DFT results

According to rev-vdW-DF2, the reaction Hf(HCl)Cp2NCl* → HfCp2NCl* + HCl* on Hf/N-terminated HfN(100) (remark: a reactant or product has no intact minimum) has a Hf–Cl distance in the transition state, breaking bond of 3.46 angstrom, a transition-state imaginary-mode wavenumber with immobile slab atoms, sign dropped of 24 1/cm, a q_ads(TS), net Bader charge of -1.32 e and a ΔE_ZPE‡ for the forward reaction of 0.00 eV.